We ran transition-state theory on optB88-vdW//r²SCAN+rVV10 (no better than guessing on published processes) on the initial uptake of tetrakis(dimethylamido)molybdenum after the inhibitor butanethiol (100 Pa; a full layer wherever it stays) on clean TiN(100) vs. a-SiO$_2$ with 4.1 OH/nm² (precursor partial pressure 10 Pa) (remark: r2SCAN+rVV10 missed its lab check on sticking probabilities; first steps on ideal surfaces, not a film's selectivity; one patch of a glass that a learned potential made; the slab has a lower form; this approach missed its lab check on selectivity; uptake on SiO2 may be too high; uptake on TiN(100) may be too low) and found that its log₁₀ of the uptake-rate ratio of TiN(100) to SiO$_2$ at 150 °C is -78.4, its log₁₀ of the uptake-rate ratio of TiN(100) to SiO$_2$ at 250 °C is -65.5 and its log₁₀ of the uptake-rate ratio of TiN(100) to SiO$_2$ at 350 °C is -56.6.